a Si dangling bond (backed by two C and one N) near the interface of nitrided SiO2 on 4H-SiC(11-20), 0.6 Å into the 4H-SiC from interface 1, total charge 0, reaction: Si-F + H2O → Si-OH + HF; r²SCAN+rVV10 (remark: one path at one site in one model; an end point may not be fully relaxed; not checked against measurements); energy of the transition state relative to the neutral passivated site alone and H2O in the gas: 1.24 eV; energy of the final state relative to the neutral passivated site alone and H2O in the gas: 0.83 eV
near-interface trivalent silicon (two N back bonds, one O back bond), Si4O5N2 on Si(001), 4.1 Å into the amorphous Si4O5N2 from interface 1, total charge 0, reaction: Si-Cl + H2O → Si-OH + HCl; RPBE (remark: one path at one site in one model; an end point may not be fully relaxed; not checked against measurements); energy of the transition state relative to the neutral passivated site alone and H2O in the gas: 1.29 eV; energy of the final state relative to the neutral passivated site alone and H2O in the gas: 0.45 eV
a Si dangling bond (backed by one Ge, one O and one Si) near the interface of HfO2/SiO2 on Si0.75Ge0.25(001) strained to Si, 0.6 Å into the Si0.75Ge0.25 from interface 1, the upper (001) face of Si0.75Ge0.25 against SiO2, total charge 0, reaction: Si-F + H2O → Si-OH + HF; RPBE (remark: one path at one site in one model; more than one step, with one saddle converged; not checked against measurements); energy of the transition state relative to the neutral passivated site alone and H2O in the gas: 2.21 eV
SiO2 on Si0.75Ge0.25(001) with the in-plane lattice parameter of the Si0.75Ge0.25 fixed to that of Si, Si dangling bond (backed by two Si and one Ge, a centre of the Pb family) near the interface, 0.9 Å into the Si0.75Ge0.25 from interface 1, total charge 0, reaction: Si-H + H2O → Si-OH + H2; HISS (remark: one path at one site in one model; an end point may not be fully relaxed; not checked against measurements); energy of the transition state relative to the neutral passivated site alone and H2O in the gas: 1.77 eV; energy of the final state relative to the neutral passivated site alone and H2O in the gas: -0.21 eV